First-principles data

Calculations on the (10-11) surface of U2N3 (P-3m1) (8.3 Å film) with GGA-PBEsol yield an electron work function of 2.15 eV.

With AK13, we obtain for the neutral Te vacancy (site 4 of 5) in Cd7S2Te5 (R3m) (periodic cell with 42 atoms) a calculated width of the largest electronic gap close to E_F of 1.262 eV and a calculated energy separation between the highest filled and lowest empty states of 1.262 eV.

With GGA-PBEsol, we obtain for the (10-10) face of Hf4CN3 (P-3m1) (t_film = 5.5 Å) a DOS within ~0.2 eV of E_F of 0.638 states/eV per atom.

With LDA, we obtain for a neutral Sc-on-Bi antisite in a sheet of ScBiTe3 (35-atom cell, from the pure elements) (remark: doubtful: it includes the strain energy of another functional's geometry) a defect formation enthalpy ΔH_f of -2.46 eV.

Calculations on ordered Ba0.5Sr0.5CaSn (Pmn2_1) with GGA-PBEsol (remark: doubtful: the gap is so narrow that the bands may be inverted) yield a conduction-band effective mass of 0.16 m_0.

Calculations on Ru5Ni5IrCo (Imm2) with GGA-PBEsol yield a DOS within ~0.4 eV of E_F of 1.384 states/eV per atom, an electron spin polarization in an energy window around E_F of -8.21 %, a maximum spin magnetic moment on a single atom of 1.436 Bohr magnetons and an E_mix (ref. Ru5Ir6Co and Ru5Ni6Co, both Immm) of 4.828 meV atom⁻¹.

Calculations on the neutral Mn vacancy in MgMn2Cl6 (C2/m) (periodic cell with 36 atoms) with r²SCAN (remark: not the ground state) yield a calculated width of the largest electronic gap close to E_F of 1.753 eV and a calculated energy separation between the highest filled and lowest empty states of 0.256 eV.

With r²SCAN, we obtain for Mg-site Ca in MgSc2MnO6 (R-3) (1 in every 4 substituted) an a-axis length of 5.328 Å, a cell length c of 13.28 Å, an average distance from the dopant site to its 6 nearest neighbors of 2.224 Å and an atomic volume change ΔΩ/Ω_0 of 3.388 %.

Calculations on the (0001) surface of Ti2V4W3 (P-3m1) (8.0 Å film) with r²SCAN+D3(BJ) yield a DOS within ~0.2 eV of E_F of 1.218 states/eV per atom.

Calculations on the (100) face of BaCoTe2O8 (C2/m) (t_film = 12.7 Å) with HLE16 yield a net magnetization of 0.26 μ_B/atom.

Calculations on the neutral O vacancy in Ta2VO6 (P-31m) (periodic cell with 27 atoms) with r²SCAN+rVV10 yield a total spin moment per cell of 9 Bohr magnetons and a maximum spin magnetic moment on a single atom of 2.620 Bohr magnetons.

Calculations on the (101) face of NbRh (P4/mmm) (t_film = 11.4 Å) with PBEsol+DMFT yield a largest long-lived d-shell local moment in the paramagnetic state of 0.170 Bohr magnetons, a maximum short-time (τ = 0) d-shell moment of 1.769 Bohr magnetons and a quasiparticle mass enhancement of 1.142.

Calculations on the (001) surface of KTcO3 (P21/m) (6.5 Å film) with GGA-PBEsol yield an average nearest-neighbor distance of 1.988 Å, a geometric slab thickness excluding atomic radii of 4.466 Å and a minimum distance between any two atoms of 1.695 Å.

With HSE, we obtain for Cd6SSe2Te3 (P-4m2) an a-axis length of 4.469 Å and a cell length c of 18.87 Å.

Calculations on Ti2Pt2GaSb (I-42d) with r²SCAN yield a directionally averaged hole effective mass (harmonic mean) of 0.776 m_0.

Calculations on the (100) face of SrAg2Zn2 (P4/nmm) (t_film = 6.7 Å) with BEEF-vdW yield a DOS within ~0.2 eV of E_F of 0.449 states/eV per atom.

Calculations on the (10-10) surface of Sn2NiF6 (P-3) (15.2 Å film) with HSE03 yield a calculated E_g of 4.14 eV.

Calculations on the (010) face of MnFeB2 (Amm2) (t_film = 7.2 Å) with r²SCAN yield a specific surface energy of 3.29 J m-2.

With GGA-PBEsol, we obtain for ZrNbSb (Pnma) (remark: without LO-TO splitting) a top zone-centre optical mode of 276 cm⁻¹.

With r²SCAN, we obtain for Sc4InAl2N7 (R-3m) an enthalpy of formation of -1.56 eV per atom.

Calculations on LaY4Al2 (R-3m) with PET-OMat-S (machine-learned potential) (remark: without LO-TO splitting) yield a top zone-centre optical mode of 240 cm⁻¹.

Calculations on a film, in (001) orientation, of TiNiCu2 (t_film ≈ 10 Å, surface ∥ parent {001}_tet) with PBEsol+DMFT yield a largest long-lived d-shell local moment in the paramagnetic state of 0.180 Bohr magnetons, a maximum short-time (τ = 0) d-shell moment of 1.652 Bohr magnetons and a quasiparticle mass enhancement of 1.190.

Calculations on the (100) face of WSi2C3 (Imm2) (t_film = 6.1 Å) with r²SCAN yield a DOS within ~0.2 eV of E_F of 0.427 states/eV per atom.

Calculations on a neutral Sb vacancy (next to 4 Al) in In3Al5P6Sb2 (Cm) (48-atom cell, from the pure elements) with HSE (remark: doubtful: it includes the strain energy of another functional's geometry) yield a defect formation enthalpy ΔH_f of 2.28 eV.